1. Nb₅Si₃ (Fmmm), Cr_Si (9-fold site), 1 in 12: DFT (PBEsol) substitutional energy 3.5 eV
2. SrCaSi4 (P-3m1), Cd substituting for Ca, 1 in 4: r²SCAN-L (remark: doubtful) substitutional energy 2.3 eV
3. CoNiB (Fdd2), Fe_Co, 1 in 8: r²SCAN+rVV10 (remark: doubtful: it includes the strain energy of another functional's geometry) substitutional energy 0.2 eV
4. La₂C₂N₄O (C2/c), Sr_La, 1 in 8: r2SCAN meta-GGA substitutional energy 3.2 eV
5. Ta5As2P3 (P-6m2), Sb substituting for P (site 2 of 2), 1 in 9: r2SCAN meta-GGA substitutional energy 2.9 eV
6. MoPt₆Ni₅ (Cmmm), Cu_Pt (next to 2 Mo, 6 Ni and 4 Pt), 1 in 18: r2SCAN meta-GGA (remark: doubtful) substitutional energy 0.4 eV
7. Pt₅Pd₂Zn (I4/mmm), Au_Pt (next to 8 Pt and 4 Zn), 1 in 25: DFT (PBEsol) substitutional energy 0.5 eV
8. Ga₈As₃Sb₅ (Amm2), Te_Sb (site 3 of 4), 1 in 10: DFT-LDA (remark: doubtful: it includes the strain energy of another functional's geometry) substitutional energy 0.2 eV
9. Si (P2₁/m), P_Si (site 6 of 9), 1 in 36: r²SCAN+SOC (remark: doubtful: it includes the strain energy of another functional's geometry) substitutional energy 0.3 eV
10. wurtzite InAs, Au_In, 1 in 18: r2SCAN meta-GGA (remark: doubtful) substitutional energy 2.0 eV
11. Ba₂IrCu (R3m), Ag_Cu, 1 in 7: DFT (PBEsol) substitutional energy 0.2 eV
12. Mn2Co21B6 (Fm-3m), Cu substituting for Co (3-fold site), 1 in 21: PET-OMat-S (machine-learned potential) substitutional energy 0.6 eV
13. Cd₄Hg₂Se₅Te (P3m1), Ga_Hg (site 2 of 2), 1 in 6: DFT (PBEsol) substitutional energy -0.3 eV
14. ZrRh₅Si (P4/mmm), Ag_Rh (11-fold site), 1 in 20: HSE06 hybrid DFT (remark: doubtful: it includes the strain energy of another functional's geometry) substitutional energy 1.1 eV
15. K2LiScCl6 (I4/m), Tl substituting for K, 1 in 10: PET-OMat-S+D3(BJ) (machine-learned potential) substitutional energy 2.0 eV
16. Zr4GaSi (I422), In substituting for Ga, 1 in 4: DFT (PBEsol) substitutional energy 1.2 eV